Q: What does r²SCAN+rVV10 give for a (331) slab of cubic Sc₂Li₂O in Fd3̄m, No. 227?
A: The γ_surf is 0.89 J/m2.

Task: estimate the AMSET without the carriers' screening of phonons (r²SCAN's bands fitted to HSE06's, with spin-orbit coupling) result for orthorhombic WLuB₄ in Pbam, No. 55 (temperature: 600, bands: hse06, carriers: holes, doping: 19).
Answer: Seebeck coefficient calculated with AMSET at 600 K and a hole concentration of 10¹⁹ cm⁻³ 370 μV/K, (S²σ)_max for hole doping (AMSET, T = 600 K) 79.0 μW/(cm K²), maximum p-type power factor along the best axis at 600 K from AMSET 200.8 μW/(cm K²), thermoelectric power factor (PF) anisotropy ratio, best/worst axis, with hole doping optimized for the best axis (AMSET, T = 600 K) 25.2 and maximum p-type thermoelectric figure of merit at 600 K (assumed κ_L) 2.08

Q: What does r²SCAN give for triclinic ordered K₀.₅Na₀.₅Sn₀.₅Si₁.₅As₃ in P1̄, No. 2?
A: The bulk modulus K is 33 GPa.

Task: estimate the r²SCAN result for YAlSi in Cmcm.
Answer: E_f -0.67 eV/atom

Task: estimate the r²SCAN result for rhombohedral BiCu₃La₃As₃ in R3c, No. 161.
Answer: crystallographic density D_x 7.77 g/cm3, energy relative to competing phases 155 meV per atom and cohesion energy 4.38 eV/atom

Q: What does r²SCAN give for orthorhombic MoV₃N₄ in Fmm2, No. 42?
A: The crystallographic density D_x is 7.11 g/cm3, the energy relative to competing phases is 9 meV per atom, the cohesion energy is 6.00 eV/atom and the density of states at the Fermi level is 0.29 per eV per atom.

Task: estimate the HSE06 result for tetragonal Sn₂CuCoHf₂ in P4̄m2, No. 115.
Answer: theoretical E_g 0.38 eV

Q: What does r²SCAN give for perovskite lanthanum tungsten nitride?
A: The bulk modulus K is 182 GPa.

Q: What does r²SCAN give for MgW2O6 in P42/mnm?
A: The volume is 10.9 Å^3/atom.

Task: estimate the r²SCAN result for CsNaV2O6 in C2/c.
Answer: modulus of rigidity (G) 12 GPa and tensile modulus 33 GPa

Q: What does r²SCAN give for rhombohedral BeZr₂BN in R3̄m, No. 166?
A: The modulus of rigidity (G) is 176 GPa and the tensile modulus is 414 GPa.

Task: estimate the Meep, on r²SCAN with the gap of HSE06 result for orthorhombic Sc₂SrS₄ in Pnma, No. 62.
Answer: extinction ratio of the wire-grid polariser at a wavelength of 193 nm 31.2 dB and wire-grid transmission for the passed polarisation at 193 nm 27 %

Task: estimate the r²SCAN result for orthorhombic ordered ZnSn₀.₅Si₀.₅N₂ in Pmn2₁, No. 31.
Answer: bulk modulus K 181 GPa

Task: estimate the r²SCAN result for the (100) surface of NbV2O7 in Pa-3.
Answer: γ_surf 0.56 J/m2

Q: What does r²SCAN give for orthorhombic In₃S₄ in Cmmm, No. 65?
A: The net spin moment is 0.00 μB/atom.

Task: estimate the r²SCAN result for AlB2-type uranium disilicide.
Answer: solar absorption efficiency of a flat surface 40 %, T_vis (daylight, 10 nm thick film) 23 %, plasmonic quality factor −ε_1/ε_2 at 633 nm 0.11 and R at 633 nm 57 %